Simulation summary

Within r²SCAN+rVV10, a freestanding Hf0.5Zr0.5O2 membrane with (211) faces and 5 cation layers, derived from the antipolar orthorhombic Pbca polymorph (Miller indices referred to a 10.0 × 5.2 × 5.1 Å cell, alternating Hf and Zr planes, under -1.5% biaxial strain, clean surfaces) (remark: not checked against measurements; the k-mesh can miss a band edge) is found to have an electron affinity (from the bulk band edge, face with the higher vacuum level) of 3.12 eV and an electron affinity (from the bulk band edge, face with the lower vacuum level) of 3.06 eV.